Relaxed structures from a DFT study of the aqueous cleavage of the Ge-H bond of GeH(SiH3)2-H (a cluster model of SiGe) by NH2O⁻; 3 further explicit waters

They can include metastable forms and fragments. Learned potentials proposed many of the starting structures.

The reactants' complex (1 Ge, 16 H, 1 N, 4 O and 2 Si atoms, charge -1, singlet), relaxed in B3LYP-D4 in a continuum of water:
24
pbc="F F F"
Si 0.56 1.63 2.334
Ge -1.181 0.067 1.848
Si -2.419 0.716 -0.096
H -0.604 -1.352 1.664
O 1.366 -0.824 -0.763
N 0.459 -1.817 -1.244
O -0.48 -0.579 -3.49
O 2.407 -1.575 1.46
O 1.226 1.338 -2.129
H 1.436 1.826 1.152
H -0.042 2.942 2.692
H 1.392 1.173 3.478
H -2.148 0.004 3.053
H -1.545 1.425 -1.063
H -3.516 1.638 0.3
H -3.018 -0.464 -0.771
H 0.992 -2.683 -1.382
H -0.199 -2.032 -0.484
H -0.003 0.252 -3.299
H -0.218 -1.138 -2.693
H 1.659 -1.683 2.065
H 1.981 -1.268 0.577
H 1.264 0.476 -1.563
H 0.627 1.927 -1.647

The products' complex (1 Ge, 16 H, 1 N, 4 O and 2 Si atoms, charge -1, singlet), relaxed in B3LYP-D4 in a continuum of water:
24
pbc="F F F"
Si 2.334 -0.905 0.179
Ge 0.052 -1.637 0.198
Si -1.141 -1.49 2.262
H 0.327 0.808 -3.316
O -0.433 0.512 0.119
N -1.688 0.794 -0.479
O 0.375 -3.568 0.104
O 1.119 2.594 -0.211
O -1.527 3.507 -0.91
H 2.581 0.123 1.225
H 3.262 -2.041 0.44
H 2.707 -0.313 -1.135
H -0.754 -1.699 -1.12
H -2.451 -0.807 2.074
H -1.417 -2.808 2.901
H -0.353 -0.684 3.235
H -2.421 0.433 0.143
H -1.761 0.227 -1.334
H 0.382 0.558 -2.6
H 0.905 -3.866 0.857
H 1.635 2.435 -1.015
H 0.546 1.767 -0.1
H -1.715 2.528 -0.783
H -0.566 3.532 -0.734

A reactant or product on its own (1 Ge, 9 H, 1 N, 1 O and 2 Si atoms, singlet), relaxed in B3LYP-D4 in a continuum of water:
14
pbc="F F F"
N -0.971 1.661 -0.931
O -1.135 1.38 0.474
Ge -0.214 -0.173 0.895
Si 2.127 0.339 0.747
Si -1.003 -1.858 -0.621
H -0.546 2.593 -0.97
H -1.924 1.778 -1.29
H -0.676 -0.401 2.351
H 2.922 -0.835 1.192
H 2.449 1.504 1.611
H 2.487 0.661 -0.657
H -0.286 -1.774 -1.917
H -0.768 -3.201 -0.031
H -2.46 -1.674 -0.852
